Computed values

ZrSiO₄ (amorphous), reaction Si-O + H2 → Si-H + H-O of one molecule with one Si-O bond, at one 1.67 Å bond picked for a low product, with the attacked Si bonded to 4 O, and the leaving O to 1 Si and 2 Zr at angles of 98° and 105° to the bond; r2SCAN+rVV10 (remark: not checked against measurements; a learned potential made the glass; the search is unsure in glasses with a metal); insertion energy of the intact molecule from the gas phase to a site beside the bond in the empty glass: -0.09 eV
HfSiO4 (space group I41/amd), F on O's site next to N on O's site, charge -1, spin 1/2, about Cs symmetry, nucleus: Si with 1 N at 1.63 Å, 2 O at 1.65 Å and 1 Si at 2.64 Å, with the most spin; r2SCAN on HSE06 geometries (remark: this charge is never the stable one); Voronoi atomic spin population ρ: 0.398 electrons
amorphous InGaZnO4, O atom (of those within 4 Å) whose 1s level changes most at an O vacancy (charge +2); r2SCAN with a full core hole (remark: such values missed their lab check; a learned potential made the glass; some sites include a lasting rearrangement of the glass); spectral centroid E_c of the O K-edge absorption over 528–548 eV at 1 eV broadening, calibrated using the measured ZnO peak and averaged over the 7 sites with 1 In + 2 Ga coordination: 538.59 eV; centre of gravity of the oxygen K-edge absorption spectrum over 528–548 eV, with 1 eV broadening and calibration to the measured peak of ZnO, averaged across the 8 sites with 1 In, 1 Ga and 1 Zn as bonded neighbours: 538.57 eV; centre of gravity of the oxygen K-edge absorption spectrum over 528–548 eV, with 1 eV broadening and calibration to the measured peak of ZnO, averaged across the 11 sites with 1 In, 1 Ga and 2 Zn as bonded neighbours: 538.40 eV; site-averaged O K-edge onset shift ΔE_onset (71 sites, relative to the same atom in the defect-free cell): -0.05 eV; O K-edge absorption onset shift relative to the same atom without the defect, minimum over 71 sites: -0.93 eV
α-cristobalite SiO2(101) with 4.9 Cl per nm², recoil ejection of SiCl from the surface, kick along the outward normal to the group SiCl as a whole, which has 3 Si-O bonds to the surface and whose Si lies 1.88 Å below the highest atom, 1.63 nm² cell at 0 K; r2SCAN molecular dynamics (remark: not checked against measurements); residual outward E_trans of escaped SiCl (est., E_recoil = 43.57 eV): 22.32 eV; residual outward E_trans of escaped SiCl (est., E_recoil = 54.25 eV): 34.44 eV
chlorine ingress at the Si/Ti-terminated (0001) face of Ti₅Si₃, 2.1 Cl atoms/nm², from its most stable site on the surface to that up to 2.15 Å deep; BEEF-vdW + harmonic transition-state theory on rescaled rev-vdW-DF2 geometries and vibrations (remark: not checked against measurements); lg(k/s⁻¹) at 200 °C: -31.5; lg(k/s⁻¹) at 300 °C: -23.8; lg(k/s⁻¹) at 400 °C: -18.5
TaBr(ad) → Ta(ad) + Br(ad) on the Si-terminated TaSi₂(101̄2) slab pre-dosed with 3.9 Cl per nm², 1.53 nm² cell; rev-vdW-DF2 (remark: this method missed its lab check on clean surfaces' barriers; an adsorbed state may be short-lived; only an estimate, as no saddle converged); reverse barrier referenced to the products adsorbed separately: 0.55 eV
Pd₂Si (space group No. 189), vacancy-mediated migration of lithium, on Pd's site, paired with a vacancy of Pd; optB86b-vdW on r2SCAN geometries (remark: not checked against measurements; the whole cell distorts, so it may depend on the cell's size; activation energies built on it missed their lab check); migration barrier within the (001) plane: 1.31 eV; upper bound on the migration barrier for three-dimensional diffusion: 1.41 eV; highest saddle-point energy for solute jumps, relative to the most stable solute–vacancy pair: 0.81 eV
rutile SnO₂ (space group No. 136), osmium atom occupying a tin lattice site, charge +3, spin 1/2, about D2h symmetry, nucleus: O with 3 Sn at 2.05 to 2.08 Å, 3.61 Å from the atom with the most spin, mean of 4 alike; HSE06; Fermi contact hyperfine coupling a_iso of ¹⁷O: -0.95 MHz; ¹⁷O dipolar hyperfine coupling T (A∥ = a_iso + 2T): -0.83 MHz; ¹⁷O quadrupolar coupling constant C_Q: 6.70 MHz; η: 0.04; Voronoi atomic spin population ρ: 0.003 electrons; p contribution to the site's PAW-sphere spin magnetisation: 0.003 electrons
gaseous RuCp(allyl), name: (allyl)(cyclopentadienyl)ruthenium; G0W0@ωB97X-D3(BJ)//ωB97X-D3(BJ) (remark: not checked against measurements); negative of the energy of occupied level 13 relative to vacuum, counted from the highest, degenerate levels grouped: 17.6 eV; negative of the energy of occupied level 14 relative to vacuum, counted from the highest, degenerate levels grouped: 18.1 eV; negative of the energy of occupied level 15 relative to vacuum, counted from the highest, degenerate levels grouped: 21.2 eV; negative of the energy of occupied level 16 relative to vacuum, counted from the highest, degenerate levels grouped: 22.6 eV; negative of the energy of occupied level 17 relative to vacuum, counted from the highest, degenerate levels grouped: 24.7 eV; negative of the energy of occupied level 18 relative to vacuum, counted from the highest, degenerate levels grouped: 26.9 eV
pristine Al(111), surface Al atom (bonded to H and 7 Al; 0.1 Å below the adsorbate-free surface's top heavy atom) beside the adsorbed product of the step Et* → CH2=CH2* + H* (earlier: Et is adsorbed alone), coverage 0.91 per nm²; RPBE ΔSCF on r2SCAN+rVV10 geometries (remark: its lab check passed, but had no case like this; the product may have lower forms); BE(Al 2p3/2) relative to the Fermi edge with single-line experimental calibration: 72.70 eV; XPS chemical shift of Al 2p3/2 from the substrate component: 0.06 eV
monoclinic HfO₂ (space group No. 14), lanthanum–indium complex (La(Hf)–In(Hf)), charge -1, spin 1/2, about C1 symmetry, nucleus: La with 7 O at 2.24 to 2.48 Å, part of the defect, 4.42 Å from the atom with the most spin; r2SCAN on HSE06 geometries (remark: this charge is never the stable one); Voronoi atomic spin population ρ: 0.025 electrons
ScN (space group No. 225), mode I cleavage on (211), cut between atomic planes 0.92 Å apart, with Sc and N outermost on both sides; PBEsol on rescaled r2SCAN geometries (remark: not checked against measurements); unrelaxed work of separation (both surfaces combined): 9.17 J m-2; rigid-block cohesive strength estimated at the separation of maximum traction in r2SCAN: 52.1 GPa
InN:Te (P6_3mc, N_Te = 4.5×10²⁰ cm⁻³, substitutional on 1.39% of the N sublattice), periodic array of neutral dopants, at the undoped r2SCAN lattice, no spin-orbit coupling; r2SCAN (remark: the same calculation in HSE06 missed its lab check); Moss–Burstein shift from rigid-band filling of the pure host to the same electron concentration: 1.357 eV; rigid-band electron optical effective mass of the undoped host at equal carrier density: 0.334 mₑ; unscreened plasma frequency ħω_p (rigid-band model of the undoped host, same electron density): 1.36 eV
wurtzite AlN, tantalum atom occupying an aluminum lattice site, net spin 2 μB at charge 0 and 3 μB at charge -1; HSE06; ΔQ (0/-1): 2.95 amu^½ Å; maximum atomic displacement between charge states 0 and -1: 0.19 angstrom
monoclinic ZrO₂ (space group No. 14), niobium–fluorine complex (Nb(Zr)–F(O)), charge 0, spin 1, on the O site with 3 Zr at a mean 2.09 Å, about C1 symmetry, nucleus: F with 2 Zr at 2.15 to 2.26 Å and 1 Nb at 2.22 Å, part of the defect, 2.22 Å from the atom with the most spin; r2SCAN on HSE06 geometries (remark: in a test radical the isotropic part was over 25% off the all-electron value); isotropic ¹⁹F hyperfine coupling constant: 15.3 MHz; anisotropic ¹⁹F hyperfine constant b (A∥ = a + 2b): 9.98 MHz
Al(iPr-amd)I adsorbed on Al-terminated Ni2Al3(10-11), iPr-amd: N,N'-diisopropylacetamidinate; rev-vdW-DF2 (remark: some starts fell apart, so it may be short-lived); d_max(C-N) within the adsorbate: 1.57 angstrom; r(Al–I) within the adsorbate: 2.58 angstrom
Nb_4 cluster on the clean TiC(100) surface, lowest form found, unreacted with the surface; PBEsol (remark: the same calculation in r2SCAN+rVV10 missed its lab check); island binding energy per atom with respect to well-separated adatoms (> 0 if bound): 1.09 eV; per-atom energy with the bulk metal as zero: 1.19 eV; energy cost of dividing into two surface-bound clusters with 2 and 2 atoms: 2.43 eV
the reaction CH3CH2OH* → CH3CH2O* + H* on Ir(111) precovered with 2.9 CH2CHCH2 per nm², 1.03 nm² cell; rev-vdW-DF2 (remark: this method missed its lab check on clean surfaces' barriers; any barrier to entering the layer is left out); energy of the activated complex relative to the reactant in the gas phase: 0.06 eV
gaseous TeH(iPr), name: hydrido(isopropyl)tellurium; binary-encounter-Bethe (BEB) theory on G0W0 levels//ωB97X-D3(BJ) (remark: not checked against measurements); E(σ_max) for electron-impact ionization: 62 eV
one Cd atom on free-standing pristine monolayer 1T-TiS2, where it lands; r2SCAN+rVV10 (remark: the spin state depends on the k-mesh); Hirshfeld magnetic moment of Cd: 0.58 Bohr magnetons; net magnetic moment (spin): 0.95 Bohr magnetons
Ag_3 cluster on 1L-MoSe₂, lowest form found, unreacted with the surface; r2SCAN+rVV10 (remark: this method missed its lab check; the program warned about an electronic state); island binding energy per atom with respect to well-separated adatoms (> 0 if bound): 0.71 eV; energy to remove one atom from the cluster as an isolated adatom: 1.08 eV; per-atom energy with the bulk metal as zero: 1.62 eV; energy released per atom on forming the adsorbed cluster from free gas-phase atoms (positive if exothermic): 1.55 eV
a-In-Ga-O (cation ratio In:Ga = 1:5), Ga atom (bonded to 4 O; 3.99 Å from the defect) at an O vacancy (charge 0; the missing O was bonded to 3 Ga; nearest metals Ga at 1.5 Å, Ga at 1.8 Å, Ga at 2.4 Å, Ga at 2.9 Å and In at 3.6 Å); HSE06 on r2SCAN geometries (remark: such values missed their lab check; a learned potential made the glass); ⁷¹Ga quadrupole coupling C_Q (eQV_zz/h): 12.5 MHz
otherwise clean GaSb(110) surface, reaction SH* → S* + H* (decomposition of an adsorbed fragment; the group's H moves to a surface Sb atom that is three or more bonds from its site, and its S atom bonds to a surface Sb atom that is bonded to its site) at two bonded surface atoms (Ga-SH and Sb-H), 1.58 nm² cell; RPBE//r2SCAN+rVV10 (remark: not checked against measurements); energy change of the reaction: 1.50 eV; ΔE_r to the product at the lowest-energy site found: 0.65 eV
amorphous In-Ga-Zn-O (In:Ga:Zn = 1:3:2), In atom (with a share of the trapped electrons; neighbours O at 2.09, 2.13 and 2.19 Å; nearest metal Zn at 2.59 Å; 1.83 Å from the defect) at an O vacancy (charge 0; the missing O was bonded to 2 In, 1 Ga and 1 Zn; nearest metals In at 1.8 Å, Zn at 1.9 Å, In at 2.3 Å, Zn at 3.2 Å and Ga at 3.2 Å); HSE06 on r2SCAN geometries (remark: such values missed their lab check, which had only other elements; a learned potential made the glass; includes a lasting rearrangement of the glass; the sign means little, as η is near 1); ¹¹⁵In nuclear quadrupole coupling constant (C_Q): 344 MHz; quadrupole asymmetry parameter η: 0.93